Formula & Space group & System & Method & Calculated energy gap [eV] \\
\hline
Sc$_{2}$PBi & R3m & (11-20) face, 5.6 Å thick layer & DFT-LDA & 0.00 \\